First-principles data

Within r²SCAN, monoclinic GaAlB2O6 in C2/c is found to have a formation energy of -2.60 eV/atom.

rhombohedral Sr3YSb3 in R3 (treated as non-magnetic) was studied in r²SCAN, where its formation energy equals -1.29 eV/atom.

hexagonal Cs2Te in P6_3/mmc was studied in r²SCAN+rVV10, where its formation energy equals -1.11 eV/atom. In the lab, Cs2Te (Pnma) shows a formation enthalpy of -361.42 kJ/mol (solution calorimetry).

Within r²SCAN, monoclinic Zn2TeS in Cm is found to have a formation energy of -0.72 eV/atom.

orthorhombic MgAu3Al5 in Imm2 was studied in GGA-PBEsol, where its formation energy equals -0.45 eV/atom.

trigonal Sn3SbAs in P-3m1 was studied in r²SCAN+rVV10, where its formation energy equals -0.01 eV/atom.

Within r²SCAN, monoclinic YZn4Ge2 in C2/m is found to have a formation energy of -0.31 eV/atom.

tetragonal SrScO2 in P4/mmm was studied in r²SCAN+rVV10, where its formation energy equals -3.14 eV/atom.

Within r²SCAN, rhombohedral SrZr(BO3)2 in R-3c is found to have a formation energy of -3.17 eV/atom.

cubic RbAgF3 in Pm-3m was studied in r²SCAN, where its formation energy equals -2.08 eV/atom.

triclinic Al2MoO5 in P-1 was studied in r²SCAN, where its formation energy equals -2.80 eV/atom.

monoclinic La2NiInO6 in P2_1/c was studied in r²SCAN, where its formation energy equals -2.60 eV/atom.

Within r²SCAN+rVV10, monoclinic CuSn3As5 in Cm is found to have a formation energy of -0.06 eV/atom.

Within r²SCANh, perovskite CeTaN3 in Pnma is found to have a formation energy of -1.53 eV/atom.

Y2TiN2 in C2 was studied in r²SCAN, where its formation energy equals -1.56 eV/atom.

Within r²SCAN, NbMoO2 in Cmc21 is found to have a formation energy of -1.99 eV/atom.

Within r²SCAN, orthorhombic MgMn2Pd3 in Cmme is found to have a formation energy of -0.58 eV/atom.

Within r²SCAN, Fe2Ru3RhSn2 in I-42d is found to have a formation energy of -0.20 eV/atom.

NiInGe in P21/m was studied in r²SCAN, where its formation energy equals -0.10 eV/atom.

trigonal InZrN in P3m1 (treated as non-magnetic) was studied in r²SCAN, where its formation energy equals -1.27 eV/atom.

tetragonal Ba2LaAg2 in P4/mmm was studied in r²SCAN, where its formation energy equals -0.10 eV/atom.

Within r²SCAN, orthorhombic BOF in Pnma is found to have a formation energy of -2.75 eV/atom. In the lab, B3O3F3 (phase not stated) shows a formation enthalpy of -2454 kJ/mol (298.15 K, solution calorimetry).

Within r²SCAN, orthorhombic Mn2FeO3 in Ibam is found to have a formation energy of -1.64 eV/atom.

Within r²SCAN, monoclinic Cu5O4F in P2/c is found to have a formation energy of -0.87 eV/atom.